nickel disilicide (NiSi2) in Fm-3m, no. 225, freestanding 2.87-nm-thick (100)-oriented thin film, conduction along [001] at 300 K, 21 layers of atoms, each face ending in silicon / PBEsol on rescaled r²SCAN geometries (remark: not checked against measurements) / ballistic conductance per unit width at E − E_F = -0.2 eV: 18.4 G₀/nm / ballistic conductance per unit width at E − E_F = -0.1 eV: 19.3 G₀/nm / ballistic conductance per unit width at E − E_F = +0.1 eV: 23.1 G₀/nm / ballistic conductance per unit width at E − E_F = +0.2 eV: 22.7 G₀/nm
Si(100)-(2×1), with one H on each dimer atom, etch step (*Si)2(*SiH)SiH + F2(g) → (*Si)(*SiH)SiHF + *SiF (F2 breaking the Si-Si back bond; biaxially strained by +2%), 1.23 nm² cell / r²SCAN+rVV10 (remark: not checked against measurements) / E_rxn (product minus isolated reactants): -7.07 eV
bimolecular oxidative-addition reaction between MoCl4(g) and SiH4(g) producing MoH(SiH3)Cl4(g) / ωB97X-D3(BJ) (remark: a species has a lower, rearranged form) / reaction entropy change ΔS at 298 K and a pressure of 1 bar: -139.3 J/(mol K) / ΔZPE of reaction: 9.5 kJ/mol
the aqueous cleavage of the Hf-O bond of Hf(OH)3-OSi(OH)3 (a cluster model of a silicate of Hf) by HF, 3 further explicit waters, etchant at 1 mol/L, a path on which the metal first binds the new group / ωB97M-V/SMD//B3LYP-D4 (remark: this method missed its lab check; includes the metal's uptake of water; the metal may hold too few waters; forms with a further bridge, which can be much lower, were left out) / electronic energy of the product complex relative to the isolated reactants: -145.4 kJ/mol
isolated system of one neutral nitrogen atom and one neutral iodine atom, lowest-energy electronic state found / scalar-relativistic r²SCAN / highest occupied molecular orbital energy at a separation of 1.1 Å: -4.90 eV / highest occupied molecular orbital energy at a separation of 1.2 Å: -4.95 eV / highest occupied molecular orbital energy at a separation of 1.3 Å: -5.09 eV / highest occupied molecular orbital energy at a separation of 1.4 Å: -5.28 eV / highest occupied molecular orbital energy at a separation of 1.5 Å: -5.51 eV / highest occupied molecular orbital energy at a separation of 1.6 Å: -5.77 eV
the aqueous cleavage of the Si-N bond of Si(OH)3-NHCH3 (a cluster model of SiCN) by F⁻, 3 further explicit waters, etchant at 1 mol/L, associative path / LC-ωPBE-D3(BJ)/SMD//B3LYP-D4 (remark: this method missed its lab check) / G(INT3, adduct) − G(separated reactants) at 25 °C: 5.9 kJ/mol / relative Gibbs energy of TS4 (Si-N bond breaking, 25 °C, separated reactants set to zero): 21.9 kJ/mol / Gibbs free energy of the product complex relative to the separated reactants at 25 °C: 3.3 kJ/mol
amorphous SiO2 slab with a surface OH density of 4.1 nm⁻² after a single ligand exchange between (NtBu)2(NMe2)2Mo and O-H* giving O-Mo(NtBu)2(NMe2)* and Me2NH, reaction Mo(NtBu)2(NMe2)* + H2 → MoH(NtBu)(NHtBu)(NMe2)*, 1.45 nm² slab cell, gas phase at 10 Pa / transition-state theory on optB88-vdW//r²SCAN+rVV10 (remark: not checked against measurements; one patch of a glass that a learned potential made; the product can fall back, so it assumes a further step that takes 1 s; the slab has a lower form; with estimated vibrations) / base-10 logarithm of the per-site net rate in s⁻¹ at 150 °C, assuming no competing reactions: -16.3 / base-10 logarithm of the per-site net rate in s⁻¹ at 250 °C, assuming no competing reactions: -15.4 / base-10 logarithm of the per-site net rate in s⁻¹ at 350 °C, assuming no competing reactions: -14.7 / base-10 logarithm of the per-site net rate in s⁻¹ at 450 °C, assuming no competing reactions: -14.3
the aqueous conversion of [Co(C5H8NO2)(H2O)4]⁺ (octahedral, quartet, ligand bound by 1 amine N and 1 carboxyl O) to [Co(C5H8NO2)(H2O)3]⁺ (trigonal bipyramidal, quartet, ligand bound by 1 amine N and 1 carboxyl O), balanced by liquid water; ligand, in any protonation state: L-prolinate / PBE0-D3(BJ)/SMD//B3LYP-D4 with no outer waters (remark: not checked against measurements) / ΔG⦵ at 25 °C: 12.6 kJ/mol
glassy In2O3, In atom (bonded to 6 O at 2.12 to 2.40 Å), melt-quench model no. 4, without defects / r²SCAN (remark: such values missed their lab check, which had only other elements; a learned potential made the glass) / QCC C_Q for In-115: 274 MHz / quadrupole asymmetry parameter η: 0.30
interstitial H in a stack of amorphous HfO2 and amorphous SiO2 between TiN(001) electrodes with 1.7 more O per nm², 3.2 Å inside the electrode from interface 1 (with the amorphous HfO2), 8.6×10¹³ per cm² / LAK (remark: one site in one model; not checked against measurements) / formation energy at the metal gate Fermi level, chemical potential from H2 molecules: 2.40 eV
Ta on Mo's site beside an adatom of H in free-standing monolayer 2H-MoTe2 / rev-vdW-DF2 / q at E_F = E_VBM + E_g/2: 0.00 e
reaction in water with HF and Zr(OH)3(NHZr(OH)3) as reactants and Zr(OH)3(NH2) and ZrF(OH)3 as products, solutes in molecular (undissociated) form, 1 M in pure water, implicit solvation only / ωB97M-V/C-PCM//B3LYP-D4 (remark: checked against only a few measurements) / Gibbs free energy of reaction at 25 °C: -132.8 kJ/mol
9R lithium in R-3m, no. 166 / RPBE (remark: not checked against measurements) / spin-summed Fermi surface area: 31.1 Å⁻² / ⟨v_F⟩: 8.40 ×10⁵ m/s / Fermi-level DOS per atom: 0.515 states/(eV atom)
polar orthorhombic (Pca21) HfO2 with 12.5% Si on the cation sites, the dopants filling adjacent cation planes in turn, normal to the a axis, fully relaxed Hf28Si4O64 supercell / r²SCAN+rVV10 (remark: not checked against measurements) / bulk modulus (Voigt–Reuss–Hill average): 218 GPa / G_H: 107 GPa
gas-phase reaction H2O → OH + H / ωB97M(2)//PBE0-D3(BJ) (remark: not checked against measurements) / reaction enthalpy Δ_rH at T = 298 K: 493.4 kJ/mol
zinc-blende indium arsenide in F-43m, no. 216, point defect Ge_As, defect charge of -1 / PBEsol (remark: the host's gap nearly or wholly closes in this functional) / isotropic on-site force constant of Ge: 9.8 eV/Å²
gaseous SnMe2F2⁺, doublet, cation of: difluorodimethyltin / ωB97X-D3(BJ) / distance from the Sn centre to the nearest ligand C atom: 2.107 angstrom / longest Sn(center)–C(ligand) distance: 2.439 angstrom / r(Sn-F) (center to ligand): 1.875 angstrom / angle between two Sn–C bonds: 109 degrees / minimum bond angle θ(C–Sn–F): 94 degrees / widest angle at tin between Sn–C and Sn–F bonds: 123 degrees
amorphous Al2O3 with 7.2 OH per nm², reaction C4H12NOSi* + H2 → C4H13NOSi + H* at a full inhibitor layer of bis(dimethylamino)dimethylsilane (bound by SiMe2(NMe2)2 + H* → SiC4H12N* + C2H7N; 1.8 per nm²), 1.11 nm² cell, gas at 10 Pa / transition-state theory on HSE06-D3(BJ)//r²SCAN+rVV10 (remark: r2SCAN+rVV10 missed its lab check on layers' densities and losses; an unconfirmed saddle; one patch of a glass that a learned potential made; the slab has a lower form; with estimated vibrations) / base-10 logarithm of the per-site net rate in s⁻¹ at 150 °C, assuming no competing reactions: -19.4 / base-10 logarithm of the per-site net rate in s⁻¹ at 250 °C, assuming no competing reactions: -14.8 / base-10 logarithm of the per-site net rate in s⁻¹ at 350 °C, assuming no competing reactions: -11.8 / base-10 logarithm of the per-site net rate in s⁻¹ at 450 °C, assuming no competing reactions: -9.7
the reaction CHCHC* → CHCC* + H* on Al-terminated Al3Ta(110) / r²SCAN+rVV10//rev-vdW-DF2 (remark: not checked against measurements) / reaction energy with each species adsorbed separately: 0.27 eV
decomposition of surface-bound AlHF to surface-bound AlH and fluorine adatom on Mo(110) / harmonic transition-state theory on rev-vdW-DF2 (remark: this method missed its lab check on barriers) / log10 of the forward rate constant in s⁻¹ at 200 °C: 1.1 / log10 of the forward rate constant in s⁻¹ at 300 °C: 3.1 / log10 of the forward rate constant in s⁻¹ at 400 °C: 4.6 / base-10 logarithm of the per-site reverse rate constant in s⁻¹ at 300 °C and unit coverages: 9.4
gaseous SiFCl2I⁺, doublet, cation of: dichlorofluoroiodosilane / ωB97X-D3(BJ) / Hirshfeld spin population on the F atom: 0.00 / minimum Hirshfeld spin population on any Cl atom: 0.01 / maximum Hirshfeld spin population on a single Cl atom: 0.05 / Hirshfeld spin population on the I atom: 0.93
bare monoclinic ZrO2(-111), ligand transfer O* + NbF5 → O-NbF4* + F*, which hands F to a top Zr atom (originally bonded to 6 O), 1.33 nm² cell / transition-state theory on RPBE//r²SCAN+rVV10 (remark: not checked against measurements; a higher saddle may lie on the way) / log10 of the surface reaction rate constant in s⁻¹ at 150 °C, from the adsorbed state: 7.6 / log10 of the surface reaction rate constant in s⁻¹ at 250 °C, from the adsorbed state: 8.6 / log10 of the surface reaction rate constant in s⁻¹ at 350 °C, from the adsorbed state: 9.2
SiCH3 adsorbed on Ni-terminated δ-Ni2Si(100) (axes b < a < c) / rev-vdW-DF2 (remark: this method missed its lab check) / formation energy referenced to gas-phase CH4, SiH4 and H2: -0.78 eV
TaC in Fm-3m, Ti migration by the vacancy mechanism, on Ta's site, paired with a vacancy of Ta, rich limits set by the pure elements or spontaneous vacancies, ignoring other compounds / optB86b-vdW on r²SCAN geometries (remark: the same calculation in r2SCAN missed its lab check; diffusion in real samples may be far faster) / Ta-rich activation energy for diffusion via equilibrium vacancies: 8.61 eV / C-rich activation energy for diffusion via equilibrium vacancies: 8.01 eV